## mercury barium copper oxide HgBa2CuO4 (P4/mmm), -1.5% (001) biaxial strain
MACE-MPA-0 (machine-learned potential) results
volume per atom: 18.6 Å3/atom

## alpha-GaN, +3.6% (0001) biaxial strain
Stillinger-Weber (force field) results
lowest zone-centre optic mode frequency (negative when imaginary): 168.5 1/cm

## silver cadmium vanadium fluoride Ag2CdVF8 (I-4)
PBE+U results
largest on-site spin moment: 1.090 μ_B

## cobalt platinum nickel silicide CoPt2NiSi2 (R3m), under 3 GPa pressure
r²SCAN results
volume per atom: 14.0 Å3/atom